Within r2SCAN, Ge3 Ir4 La2 P1 (P$\bar{4}$m2) is found to have a volume of 18.4 Å³ per atom.
Ba$_2$(C$_2$O$_4$)$_2$·7H$_2$O (C2/c) was studied in r²SCAN+rVV10, where its volume equals 9.7 Å³ per atom.
Within r2SCAN, ordered Zr$_{0.5}$Ti$_{0.5}$ (Amm2) is found to have a volume of 20.4 Å³ per atom.
Rb4FeSe4 (P42/nmc) was studied in r²SCAN+rVV10, where its volume equals 35.0 Å³ per atom.
Br6 Hf1 Li1 Na1 (P$\bar{3}$1c) was studied in r²SCAN+rVV10, where its volume equals 28.1 Å³ per atom.
Within r²SCAN+rVV10, Br2 I1 (P$\bar{1}$) is found to have a volume of 36.5 Å³ per atom.
Ca2NbN3 (Cmce) was studied in r2SCAN, where its volume equals 15.5 Å³ per atom.
Within r²SCAN+rVV10, Br12 La7 Sb1 (R$\bar{3}$) is found to have a volume of 35.2 Å³ per atom.